Q: What does r2SCAN meta-GGA give for a (001)-oriented surface of In4 Pd1 [P4/nbm] (film 5.8 angstroms in thickness) (remark: doubtful)?
A: The surface energy γ is 0.50 J/m².

Task: estimate the r2SCAN meta-GGA result for a neutral Li interstitial in Zn2SeTe [Cm] (36-atom cell).
Answer: computed max. energy gap near EF 1.543 eV and computed E_LUMO − E_HOMO 0.000 eV
In experiments on undoped ZnSe0.5Te0.5 (alloy, F-43m), the band gap is 2.3 eV.

Q: What does r2SCAN meta-GGA give for a (100)-oriented surface of Ag2 In2 Sn1 [P4/mbm] (film 4.1 angstroms in thickness) (remark: doubtful)?
A: The DOS near EF (about ±0.2 eV) is 0.496 states/eV per atom.

Task: estimate the r2SCAN meta-GGA result for a neutral P vacancy in rock-salt scandium phosphide [Fm-3m] (in the phosphorus-rich limit, using a cell of 32 atoms).
Answer: ΔEf 3.23 eV

Q: What does HSE06 hybrid DFT give for a (001) film of At4 Ba4 Pb1 (~11 Å thick, indexed on the ordered crystal's axes, outermost At replaced by I)?
A: The electron affinity (EA) is 2.44 eV.

Q: What does HSE06 hybrid DFT give for Ba2 Li1 N4 Re1 [P2₁/m]?
A: The computed max. energy gap near EF is 2.883 eV and the computed E_LUMO − E_HOMO is 2.883 eV.

Q: What does r2SCAN meta-GGA give for a (100)-oriented surface of Eu1 Ir2 Si2 [I4/mmm] (film 4.1 angstroms in thickness)?
A: The workfunction is 4.24 eV.

Task: estimate the r2SCAN meta-GGA result for a neutral Cl-on-N antisite in RbNiC2N2Cl [I4/mmm] (28-atom cell).
Answer: total magnetic moment per cell 4 Bohr magnetons and largest atomic spin magnetic moment 1.637 Bohr magnetons

Task: estimate the DFT-LDA result for a (100)-oriented surface of Au2 Cu2 Sn1 [P4/mbm] (film 6.9 angstroms in thickness) (remark: doubtful: it includes the strain energy of another functional's geometry).
Answer: surface energy γ 1.35 J/m²

Task: estimate the HSE12s result for ordered Hf₀.₅Zr₀.₂₅Ti₀.₂₅N [P4/mmm].
Answer: DOS near EF (about ±0.4 eV) 0.310 states/eV per atom

Task: estimate the DFT-LDA result for a (10-11)-oriented surface of Al4 Cu1 [R-3m] (film 4.9 angstroms in thickness) (remark: doubtful).
Answer: DOS near EF (about ±0.2 eV) 0.389 states/eV per atom

Task: estimate the optB88-vdW result for the (100) surface of Sr2Pd2Al [Fdd2] (5.1 Å film).
Answer: DOS near EF (about ±0.2 eV) 0.630 states/eV per atom

Task: estimate the DFT-LDA result for a (001)-oriented surface of Al1 Au1 [P4/nmm] (film 15.8 angstroms in thickness) (remark: doubtful: it includes the strain energy of another functional's geometry).
Answer: surface energy γ 1.15 J/m²

Task: estimate the DFT (PBEsol) result for Zr substituting for Ca in CaPd6Bi [P4/mmm] (1 in 4).
Answer: a 4.047 Å, cell length c 8.074 Å, mean distance between the dopant and its 12 nearest neighbours 2.809 Å and relative change in volume per atom -0.815 %

Task: estimate the r2SCAN meta-GGA result for AgTl2AsSe4 [P1].
Answer: a 6.533 Å, lattice parameter b 6.588 Å and cell length c 6.700 Å

Task: estimate the r2SCAN meta-GGA result for the (100) surface of Nb6MoRu [I4/mmm] (11.3 Å film).
Answer: workfunction 4.38 eV